Computed values

rev-vdW-DF2 predicts that Mo2Se3Te3Ti in Cm, #8 has a D(E) averaged from about 0.4 eV below to about 0.4 eV above E_F of 0.390 states/eV per atom.
r²SCAN predicts that Sn_Al (site 2 of 4) in Al8Hf3W in R3m, #160 (1-in-32 replacement) has a D(E) averaged from about 0.4 eV below to about 0.4 eV above E_F of 0.477 states/eV per atom.
GGA-PBEsol gives Al2Ga3P3Sb2 in R3m, #160 a D(E) averaged from about 0.4 eV below to about 0.4 eV above E_F of 0.054 states/eV per atom.
r²SCAN predicts that Fe2TiZn20 in Fd-3m, #227 has a D(E) averaged from about 0.4 eV below to about 0.4 eV above E_F of 0.312 states/eV per atom, an arithmetic mean of the Voigt and Reuss shear moduli of 64.83 GPa, a VRH-averaged elastic modulus E of 163.6 GPa, a C11 of 192.9 GPa, a C12 of 75.10 GPa and a C44 of 69.09 GPa.
r²SCAN gives CoMn2Ni5 in P4/mmm, #123 a D(E) averaged from about 0.4 eV below to about 0.4 eV above E_F of 0.632 states/eV per atom, an electron spin polarization in an energy window around E_F of -41.54 % and a highest spin magnetic moment among all atomic sites of 3.646 μB.
r²SCAN+rVV10 gives CuInLu in P31m, #157 a D(E) averaged from about 0.4 eV below to about 0.4 eV above E_F of 0.362 states/eV per atom.
GGA-PBEsol predicts that V_Cu^{0} (site 1 of 7) in Cu14SnZn in Amm2, #38 (48-atom host supercell) has a D(E) averaged from about 0.4 eV below to about 0.4 eV above E_F of 0.315 states/eV per atom.
GGA-PBEsol predicts that AgBiSTe in P4/nmm, #129 has a D(E) averaged from about 0.4 eV below to about 0.4 eV above E_F of 0.238 states/eV per atom.
SCAN gives CaMg4Sn3 in P4/mmm, #123 a D(E) averaged from about 0.4 eV below to about 0.4 eV above E_F of 0.224 states/eV per atom.
HSE12 predicts that Cu2IrO5 in C2/c, #15 has a D(E) averaged from about 0.4 eV below to about 0.4 eV above E_F of 0.299 states/eV per atom.
optB88-vdW gives Cu_Pt^{0} (6-fold site) in Ca3Cu2Pt7 in C2/m, #12 (36-atom host supercell) a D(E) averaged from about 0.4 eV below to about 0.4 eV above E_F of 0.505 states/eV per atom.
r²SCAN+rVV10 predicts that Ga_Co (site 4 of 4) in Co7Cu in R-3m, #166 (x_Ga = 3.57%) has a D(E) averaged from about 0.4 eV below to about 0.4 eV above E_F of 0.737 states/eV per atom, an electron spin polarization in an energy window around E_F of -64.92 %, a total magnetic moment per cell of 48.77 μB and a highest spin magnetic moment among all atomic sites of 1.927 μB.
r²SCAN+D3(BJ)-ATM gives v_Pd^{0} (next to 8 Pd and 4 Sb) in Pd6SbV in P4/mmm, #123 (32-atom host supercell) a D(E) averaged from about 0.4 eV below to about 0.4 eV above E_F of 0.684 states/eV per atom, an electron spin polarization in an energy window around E_F of 44.45 %, a total magnetic moment per cell of 7.957 μB and a highest spin magnetic moment among all atomic sites of 1.988 μB.
optB88-vdW gives GeNi6Ti in P4/mmm, #123 a D(E) averaged from about 0.4 eV below to about 0.4 eV above E_F of 0.576 states/eV per atom.
GGA-PBEsol gives F_O (next to 2 Ir and 1 Ru) in IrO4Ru in Cmmm, #65 (1-in-16 replacement) a D(E) averaged from about 0.4 eV below to about 0.4 eV above E_F of 0.493 states/eV per atom.
HISS predicts that a neutral Ge vacancy (next to 3 Co and 7 Ni) in CoNiGe in Pmc21 (24-atom cell) has a D(E) averaged from about 0.4 eV below to about 0.4 eV above E_F of 0.233 states/eV per atom, an electron spin polarization in an energy window around E_F of 0.20 %, a total magnetic moment per cell of 15.66 μB and a highest spin magnetic moment among all atomic sites of 1.921 μB.
DFT-LDA gives a neutral Cr-on-Sc antisite in ScWCr4 in F-43m (24-atom cell) a D(E) averaged from about 0.4 eV below to about 0.4 eV above E_F of 0.953 states/eV per atom, an electron spin polarization in an energy window around E_F of 10.07 %, a total magnetic moment per cell of 2.943 μB and a highest spin magnetic moment among all atomic sites of 1.886 μB.
vdW-DF2 predicts that Hf_Sc in ScAs (scandium arsenide) in P63/mmc, #194 (1-in-16 replacement) has a D(E) averaged from about 0.4 eV below to about 0.4 eV above E_F of 0.257 states/eV per atom.
GGA-PBEsol predicts that Lu substituting for Sc (next to 3 Sb, 2 Sc and 3 Te) in Sc10Sb3Te3 in P-62m (1 in 20) has a D(E) averaged from about 0.4 eV below to about 0.4 eV above E_F of 0.784 states/eV per atom.
DFT-LDA gives N_i^{0} in Hg4Ni in Im-3m, #229 (25-atom host supercell) a D(E) averaged from about 0.4 eV below to about 0.4 eV above E_F of 0.348 states/eV per atom.
DFT-LDA predicts that Li_Mn in MnAl (manganese aluminum) in Pm-3m, #221 (1-in-16 replacement) has a D(E) averaged from about 0.4 eV below to about 0.4 eV above E_F of 0.974 states/eV per atom, an electron spin polarization in an energy window around E_F of -69.06 %, a total magnetic moment per cell of 26.87 μB and a highest spin magnetic moment among all atomic sites of 2.180 μB.
LAK gives Ir8MnRe in P4/m, #83 a D(E) averaged from about 0.4 eV below to about 0.4 eV above E_F of 0.750 states/eV per atom, an electron spin polarization in an energy window around E_F of 1.32 % and a highest spin magnetic moment among all atomic sites of 3.740 μB.
vdW-DF3-opt1 predicts that Sn_As (site 1 of 3) in As4CuZr2 in P-4m2, #115 (1-in-16 replacement) has a D(E) averaged from about 0.4 eV below to about 0.4 eV above E_F of 0.269 states/eV per atom.
r²SCAN+SOC gives Ni2AuIn2 in P3m1 a D(E) averaged from about 0.4 eV below to about 0.4 eV above E_F of 0.538 states/eV per atom.